Relaxed structures from a DFT study of the ligand transfer F* + AlCl(CH3)2 → Cl* + AlF(CH3)2, which hands Cl to a top In atom (originally bonded to 3 O and 3 F) on fluorinated bixbyite In2O3(111), with 3.4 F per nm²

They can include metastable forms and reference structures, such as a clean host or a free molecule. Learned potentials proposed many of the starting structures, and made any amorphous part.

A slab (AlC2ClF12H6In48O66), relaxed in r2SCAN+rVV10 with the first 43 atoms held:
136
Lattice="14.3236 0 0 -7.1618 12.4046 0 0 0 25" pbc="T T F"
F 4.151 0.143 6.001
F 12.12 3.526 6
F 5.206 8.733 6
F -0.077 6.39 6.285
F 1.662 9.144 6.285
F -1.592 9.274 6.285
O 3.451 6.006 6.653
O -3.689 6.41 6.653
O 0.23 12.391 6.653
O 8.844 3.03 6.839
O 5.36 3.228 6.839
O 7.274 6.145 6.839
O 10.521 0.148 6.889
O 2.026 3.216 6.889
O 8.93 9.039 6.889
In -1.907 5.341 7.19
In 3.485 8.084 7.189
In -1.586 11.382 7.19
In 3.672 1.929 7.34
In 7.034 1.99 7.258
In 10.812 2.217 7.339
In 9.079 5.097 7.258
In 5.366 5.315 7.258
In 6.993 8.256 7.339
In -0.003 8.269 7.433
In 1.715 5.209 7.535
In -3.512 8.311 7.536
In 1.789 11.287 7.535
In 0.351 2.24 7.654
In -5.401 10.977 7.654
In 5.042 11.591 7.654
O 1.878 0.639 7.798
O 12.827 1.309 7.797
O 6.772 10.455 7.797
O -0.246 4.362 8.107
O 3.502 10.012 8.106
O -3.265 10.432 8.107
O 5.278 0.785 8.201
O 11.001 4.179 8.202
O 5.2 7.438 8.201
O -1.668 7.31 8.318
O 1.661 7.307 8.317
O -0.001 10.191 8.318
O 7.309 2.262 9.323
O 5.455 4.96 9.337
O 8.715 5.226 9.33
O 10.549 1.84 9.53
O 3.481 2.343 9.537
O 7.45 8.219 9.549
O 1.94 4.873 9.705
O -3.914 8.291 9.721
O 1.967 11.643 9.702
O 0.293 2.019 9.833
O -5.557 11.13 9.837
O 5.253 11.652 9.828
In 12.537 1.352 10.146
In 6.87 10.191 10.131
In 2.059 0.865 10.153
In 5.417 1.295 10.206
In 10.485 4.03 10.195
In 5.569 7.068 10.211
In 0.002 4.138 10.309
In -3.569 10.331 10.331
In 3.561 10.336 10.305
In 7.165 4.145 10.369
In 8.747 1.202 10.455
In 3.827 4.22 10.466
In 1.784 6.921 10.469
In 8.903 6.992 10.503
In -2.062 7.404 10.479
In 0.263 10.491 10.477
O -0.295 6.244 10.778
O 1.891 9.02 10.784
O -1.608 9.539 10.813
O -1.929 3.393 10.929
O 5.172 9.044 10.918
O -3.266 12.375 10.925
O 6.884 0.064 11.103
O 10.822 5.908 11.098
O 3.766 6.427 11.13
O 5.601 3.053 11.381
O 8.882 3.324 11.377
O 7.029 6.06 11.393
O 1.664 0.968 12.301
O 12.643 0.955 12.286
O 7.134 10.506 12.27
O 9.123 0.848 12.458
O 0.263 3.931 12.505
O 3.335 4.086 12.468
O 3.612 10.665 12.508
O 9.107 7.502 12.551
O -3.892 10.22 12.563
O 1.48 6.972 12.818
O -1.93 7.579 12.756
O 0.386 10.231 12.791
In -0.356 6.037 12.967
In 2.089 9.086 12.976
In -1.73 9.669 13.044
In -1.691 3.036 13.095
In 5.322 9.406 13.079
In -3.647 12.369 13.094
In 14.308 0.02 13.16
In 7.328 0.02 13.309
In 3.496 6.054 13.324
In 10.671 6.214 13.253
In 10.831 0.18 13.446
In 1.899 2.934 13.443
In 8.661 9.373 13.378
In 8.956 2.933 13.454
In 5.24 3.169 13.464
In 7.281 6.281 13.478
O -1.766 11.676 13.684
O -1.993 5.016 13.766
O 3.769 8.132 13.752
O 7.051 2.122 13.877
O 8.956 5.028 13.857
O 5.466 5.243 13.876
O 6.89 8.312 13.947
O 3.66 1.858 14.014
O 10.893 2.254 14.001
F 0.033 1.903 14.319
F -5.638 11.419 14.338
F 5.484 11.514 14.316
F 2.172 4.765 14.636
F 1.953 11.924 14.638
F -1.372 9.085 15.13
Cl -4.273 8.103 15.366
H -3.764 11.291 16.131
Al -2.459 9.104 16.508
C -3.051 10.92 16.874
H -2.208 11.617 16.878
H -1.716 6.783 17.281
C -1.904 7.742 17.773
H -3.546 11.001 17.846
H -0.984 8.021 18.295
H -2.663 7.565 18.54

A slab (AlC2ClF12H6In48O66), relaxed in r2SCAN+rVV10 with the first 43 atoms held:
136
Lattice="14.3236 0 0 -7.1618 12.4046 0 0 0 25" pbc="T T F"
F 4.151 0.143 6.001
F 12.12 3.526 6
F 5.206 8.733 6
F -0.077 6.39 6.285
F 1.662 9.144 6.285
F -1.592 9.274 6.285
O 3.451 6.006 6.653
O -3.689 6.41 6.653
O 0.23 12.391 6.653
O 8.844 3.03 6.839
O 5.36 3.228 6.839
O 7.274 6.145 6.839
O 10.521 0.148 6.889
O 2.026 3.216 6.889
O 8.93 9.039 6.889
In -1.907 5.341 7.19
In 3.485 8.084 7.189
In -1.586 11.382 7.19
In 3.672 1.929 7.34
In 7.034 1.99 7.258
In 10.812 2.217 7.339
In 9.079 5.097 7.258
In 5.366 5.315 7.258
In 6.993 8.256 7.339
In -0.003 8.269 7.433
In 1.715 5.209 7.535
In -3.512 8.311 7.536
In 1.789 11.287 7.535
In 0.351 2.24 7.654
In -5.401 10.977 7.654
In 5.042 11.591 7.654
O 1.878 0.639 7.798
O 12.827 1.309 7.797
O 6.772 10.455 7.797
O -0.246 4.362 8.107
O 3.502 10.012 8.106
O -3.265 10.432 8.107
O 5.278 0.785 8.201
O 11.001 4.179 8.202
O 5.2 7.438 8.201
O -1.668 7.31 8.318
O 1.661 7.307 8.317
O -0.001 10.191 8.318
O 7.276 2.262 9.342
O 5.406 4.941 9.348
O 8.713 5.201 9.325
O 10.534 1.849 9.53
O 7.458 8.214 9.519
O 3.472 2.359 9.574
O 1.945 4.872 9.736
O -3.903 8.283 9.702
O 1.957 11.653 9.701
O 0.292 2.018 9.828
O -5.558 11.13 9.824
O 5.261 11.648 9.815
In 2.057 0.859 10.137
In 12.525 1.352 10.136
In 6.878 10.178 10.121
In 5.398 1.311 10.216
In 10.486 4.047 10.209
In 5.577 7.064 10.196
In 0 4.132 10.316
In -3.574 10.322 10.301
In 3.57 10.342 10.299
In 7.13 4.147 10.375
In 8.736 1.213 10.461
In 1.788 6.921 10.484
In 8.91 6.977 10.453
In -2.05 7.389 10.469
In 0.267 10.498 10.469
In 3.799 4.222 10.588
O -0.281 6.245 10.8
O 1.892 9.02 10.781
O -1.6 9.524 10.785
O -1.929 3.391 10.926
O 5.183 9.04 10.908
O -3.266 12.36 10.913
O 6.856 0.059 11.124
O 10.853 5.928 11.115
O 3.781 6.423 11.139
O 5.531 3.077 11.426
O 8.862 3.338 11.378
O 7.021 6.055 11.36
O 12.61 0.925 12.248
O 1.644 0.936 12.278
O 7.188 10.461 12.252
O 9.099 0.863 12.461
O 0.273 3.9 12.509
O 9.063 7.476 12.457
O -3.872 10.192 12.5
O 3.615 10.698 12.459
O 3.256 4.192 12.699
O -1.847 7.614 12.824
O 0.378 10.22 12.801
O 1.525 6.97 12.866
In -0.319 6.021 12.981
In 2.115 9.121 12.965
In -1.749 9.671 12.974
In -1.702 3.036 13.096
In 5.398 9.45 13.069
In -3.65 12.302 13.071
In 7.125 12.366 13.106
In 7.32 0.015 13.322
In 3.666 6.198 13.319
In -3.64 6.336 13.317
In 10.824 0.187 13.411
In 1.864 2.799 13.431
In 7.356 6.304 13.44
In 8.766 9.291 13.444
In 8.961 2.96 13.459
In 5.255 3.183 13.538
O -1.993 5.04 13.735
O 3.833 8.249 13.717
O 5.569 5.262 13.813
O -1.768 11.598 13.756
O 3.695 1.791 13.912
O 7.06 2.117 13.89
O 9.011 5.051 13.874
O 10.888 2.248 13.994
O 6.946 8.318 13.987
F -0.119 1.761 14.255
F -5.558 11.396 14.29
F 5.492 11.45 14.283
F -4.105 8.139 14.632
F 1.954 11.883 14.611
F 3.166 6.051 15.421
Cl 1.276 3.804 15.711
H 4.417 2.759 15.981
H 5.496 4.178 16.187
C 4.619 3.654 16.585
Al 3.075 4.856 16.692
H 4.913 3.269 17.567
H 1.543 6.303 18.139
C 2.402 5.653 18.328
H 3.164 6.263 18.822
H 2.082 4.898 19.051

A slab (AlC2ClF12H6In48O66), relaxed in r2SCAN+rVV10 with the first 43 atoms held:
136
Lattice="14.3236 0 0 -7.1618 12.4046 0 0 0 27.5" pbc="T T F"
F 4.151 0.143 6.001
F 12.12 3.526 6
F 5.206 8.733 6
F -0.077 6.39 6.285
F 1.662 9.144 6.285
F -1.592 9.274 6.285
O 3.451 6.006 6.653
O -3.689 6.41 6.653
O 0.23 12.391 6.653
O 8.844 3.03 6.839
O 5.36 3.228 6.839
O 7.274 6.145 6.839
O 10.521 0.148 6.889
O 2.026 3.216 6.889
O 8.93 9.039 6.889
In -1.907 5.341 7.19
In 3.485 8.084 7.189
In -1.586 11.382 7.19
In 3.672 1.929 7.34
In 7.034 1.99 7.258
In 10.812 2.217 7.339
In 9.079 5.097 7.258
In 5.366 5.315 7.258
In 6.993 8.256 7.339
In -0.003 8.269 7.433
In 1.715 5.209 7.535
In -3.512 8.311 7.535
In 1.789 11.287 7.535
In 0.351 2.24 7.654
In -5.401 10.977 7.653
In 5.042 11.591 7.654
O 1.878 0.639 7.798
O 12.827 1.309 7.797
O 6.772 10.455 7.797
O -0.246 4.362 8.107
O 3.502 10.012 8.106
O -3.265 10.432 8.107
O 5.278 0.785 8.201
O 11.001 4.179 8.202
O 5.2 7.438 8.201
O -1.668 7.31 8.318
O 1.661 7.307 8.317
O -0.001 10.191 8.318
O 7.331 2.232 9.333
O 5.464 4.941 9.32
O 8.723 5.18 9.338
O 3.476 2.35 9.523
O 7.451 8.212 9.537
O 10.55 1.829 9.568
O 1.934 4.882 9.699
O -3.916 8.278 9.7
O 1.969 11.646 9.731
O 0.303 2.033 9.824
O -5.566 11.136 9.833
O 5.258 11.653 9.835
In 2.062 0.869 10.133
In 12.562 1.361 10.119
In 5.406 1.304 10.194
In 10.492 4.029 10.212
In 5.575 7.055 10.203
In 6.882 10.187 10.155
In 0.008 4.158 10.304
In -3.578 10.325 10.311
In 3.572 10.324 10.318
In 7.162 4.112 10.368
In 3.823 4.228 10.445
In 8.753 1.182 10.534
In 1.789 6.941 10.476
In 8.902 6.967 10.459
In -2.066 7.398 10.471
In 0.272 10.482 10.5
O -0.287 6.264 10.784
O 1.911 9.032 10.818
O -1.613 9.538 10.788
O -1.914 3.396 10.92
O 5.195 9.039 10.914
O -3.269 12.376 10.913
O 6.87 0.085 11.111
O 10.839 5.91 11.12
O 3.765 6.413 11.093
O 5.583 3.049 11.369
O 8.89 3.255 11.401
O 7.002 6.013 11.378
O 1.663 0.993 12.274
O 12.732 0.971 12.267
O 7.149 10.496 12.322
O 3.326 4.094 12.448
O 0.272 3.965 12.5
O 9.028 7.457 12.459
O -3.908 10.195 12.487
O 3.672 10.688 12.532
O 9.074 0.732 12.634
O 1.489 6.994 12.837
O -1.895 7.617 12.776
O 0.349 10.263 12.771
In -0.345 6.067 12.974
In -1.774 9.675 13.006
In -1.664 3.108 13.081
In 2.099 9.105 13.051
In 5.385 9.341 13.077
In -3.711 12.36 13.075
In 0.06 0.017 13.182
In 7.141 0.074 13.285
In 10.97 0.255 13.281
In 3.506 6.051 13.302
In 10.654 6.342 13.316
In 1.901 2.955 13.448
In 5.206 3.197 13.45
In 8.759 9.279 13.435
In 8.941 2.965 13.492
In 7.286 6.271 13.461
O 3.845 8.082 13.642
O -1.88 11.634 13.722
O 7.016 2.173 13.844
O -2.001 5.076 13.764
O 10.909 2.289 13.916
O 8.971 5.048 13.88
O 5.466 5.247 13.872
O 3.653 1.859 13.995
O 6.956 8.292 14.012
F 0.078 1.945 14.312
F -5.486 11.441 14.317
F 2.191 4.765 14.64
F -4.123 8.135 14.629
Cl 5.489 11.579 14.948
H -0.582 8.702 14.962
F 2.098 9.737 15.134
F 0.782 11.988 15.246
H -1.643 10.001 15.622
C -0.761 9.379 15.815
Al 0.859 10.468 16.147
H -1.039 8.713 16.637
C 1.537 10.833 17.927
H 2.462 11.416 17.896
H 1.756 9.917 18.482
H 0.822 11.404 18.527

A slab (AlC2ClF12H6In48O66), relaxed in r2SCAN+rVV10 with the first 43 atoms held:
136
Lattice="14.3236 0 0 -7.1618 12.4046 0 0 0 27.5" pbc="T T F"
F 4.151 0.143 6.001
F 12.12 3.526 6
F 5.206 8.733 6
F -0.077 6.39 6.285
F 1.662 9.144 6.285
F -1.592 9.274 6.285
O 3.451 6.006 6.653
O -3.689 6.41 6.653
O 0.23 12.391 6.653
O 8.844 3.03 6.839
O 5.36 3.228 6.839
O 7.274 6.145 6.839
O 10.521 0.148 6.889
O 2.026 3.216 6.889
O 8.93 9.039 6.889
In -1.907 5.341 7.19
In 3.485 8.084 7.189
In -1.586 11.382 7.19
In 3.672 1.929 7.34
In 7.034 1.99 7.258
In 10.812 2.217 7.339
In 9.079 5.097 7.258
In 5.366 5.315 7.258
In 6.993 8.256 7.339
In -0.003 8.269 7.433
In 1.715 5.209 7.535
In -3.512 8.311 7.535
In 1.789 11.287 7.535
In 0.351 2.24 7.654
In -5.401 10.977 7.653
In 5.042 11.591 7.654
O 1.878 0.639 7.798
O 12.827 1.309 7.797
O 6.772 10.455 7.797
O -0.246 4.362 8.107
O 3.502 10.012 8.106
O -3.265 10.432 8.107
O 5.278 0.785 8.201
O 11.001 4.179 8.202
O 5.2 7.438 8.201
O -1.668 7.31 8.318
O 1.661 7.307 8.317
O -0.001 10.191 8.318
O 7.331 2.232 9.332
O 5.465 4.941 9.32
O 8.723 5.18 9.338
O 3.476 2.35 9.523
O 7.451 8.213 9.537
O 10.55 1.829 9.568
O 1.934 4.882 9.699
O -3.916 8.278 9.7
O 1.969 11.646 9.731
O 0.303 2.033 9.824
O -5.566 11.136 9.833
O 5.258 11.653 9.835
In 2.062 0.869 10.133
In 12.562 1.36 10.12
In 5.406 1.304 10.194
In 10.492 4.029 10.212
In 5.575 7.055 10.203
In 6.883 10.187 10.155
In 0.007 4.158 10.303
In -3.578 10.325 10.311
In 3.572 10.325 10.318
In 7.163 4.112 10.368
In 3.823 4.228 10.445
In 8.753 1.182 10.533
In 1.789 6.94 10.476
In 8.902 6.967 10.459
In -2.066 7.398 10.472
In 0.271 10.482 10.499
O -0.288 6.262 10.783
O 1.911 9.032 10.816
O -1.614 9.539 10.788
O -1.914 3.395 10.921
O 5.196 9.039 10.914
O -3.27 12.377 10.912
O 6.871 0.085 11.111
O 10.838 5.91 11.12
O 3.766 6.413 11.092
O 5.583 3.049 11.369
O 8.89 3.254 11.401
O 7.003 6.013 11.378
O 1.662 0.993 12.273
O 12.732 0.97 12.267
O 7.148 10.496 12.323
O 3.325 4.094 12.448
O 0.271 3.964 12.501
O 9.028 7.458 12.459
O -3.908 10.196 12.488
O 3.672 10.688 12.531
O 9.075 0.733 12.633
O 1.489 6.993 12.833
O -1.895 7.617 12.775
O 0.348 10.263 12.77
In -0.346 6.067 12.973
In 2.099 9.104 13.046
In -1.774 9.675 13.008
In -1.665 3.108 13.082
In 5.384 9.341 13.077
In -3.711 12.362 13.074
In 0.06 0.017 13.184
In 7.143 0.074 13.284
In 10.97 0.254 13.281
In 3.507 6.051 13.301
In 10.654 6.342 13.316
In 1.901 2.955 13.448
In 5.207 3.196 13.45
In 8.759 9.279 13.435
In 8.941 2.965 13.492
In 7.286 6.271 13.461
O 3.845 8.082 13.643
O -1.88 11.638 13.718
O 7.017 2.172 13.845
O -2.001 5.076 13.764
O 10.909 2.288 13.918
O 8.971 5.048 13.881
O 5.467 5.246 13.872
O 3.652 1.86 13.996
O 6.956 8.292 14.013
F 0.079 1.944 14.313
F -5.486 11.442 14.317
F 2.19 4.768 14.637
F -4.12 8.136 14.629
Cl 5.484 11.578 14.95
H -0.58 8.691 14.99
F 2.092 9.724 15.128
F 0.793 11.987 15.245
H -1.627 10.038 15.575
C -0.768 9.398 15.816
Al 0.866 10.468 16.145
H -1.092 8.768 16.649
C 1.587 10.804 17.914
H 2.514 11.385 17.864
H 1.822 9.872 18.436
H 0.895 11.36 18.551
